compound	system	functional	remark	shortest O–Y bond length [Å]	distance from O to its farthest bonded Y neighbor [Å]	length of the O-Si bond to the adsorbed species [Å]
bare (111) slab of bixbyite-phase Y$_2$O$_3$	surface O atom (bonded to 3 Y, and to Si of the adsorbate; 0.2 Å above the adsorbate-free surface's top heavy atom) beside reacted SiMe3Cl (split into C3H9Si (on O and Y) and Cl (on Y)), θ = 0.52 nm⁻²	r²SCAN+rVV10	other products may be lower	2.40	2.42	1.65